Computed values

LAK on r²SCAN geometries predicts that an O atom (bonded to 1 In, 1 Ga and 1 Zn; 3.21 Å from the defect) at an O vacancy holding one H (charge -1; as H on metal; the missing O was bonded to 1 Ga and 3 Zn; nearest metals Ga at 1.8 Å, Zn at 1.9 Å, Zn at 2.5 Å, Zn at 2.9 Å and Zn at 3.3 Å) in amorphous multicomponent oxide with In, Ga and Zn cations in a mole ratio of 2:1:3 (remark: such values missed their lab check; a learned potential made the glass; it may ionize in a larger cell; metals trap two of the electrons, and in HSE06 such forms are almost never as stable as charge +1) has a ¹⁷O QCC (C_Q) of 4.76 MHz. RPBE//rev-vdW-DF2 predicts that adsorbed Al(CH3)3 on Al-terminated RuAl(100) carrying 13.0 pre-adsorbed F per nm² (1.07 nm² cell) (remark: the same calculation in rev-vdW-DF2 missed its lab check on clean surfaces; the surface itself rearranges; the layer rearranges into a higher form than its reference, and a lower one may exist; it binds differently on the clean surface) has a coverage-induced change in adsorption energy from the clean surface (positive if weaker) of 0.66 eV.